DFT results

At the r2SCAN+rVV10 level, tetragonal (P42/nmc) HfO2 with Na on 6.25% of the cation sites and compensating vacancies on 4.69% of the O sites (stress-free, one quasi-random Hf30Na2O61 cell) (remark: the tetragonal cell is distorted, and is tetragonal only on average) shows a mean Bader net atomic charge on sodium of 0.89 e, a mean Bader net atomic charge on hafnium of 2.73 e and a mean Bader net atomic charge on oxygen of -1.37 e.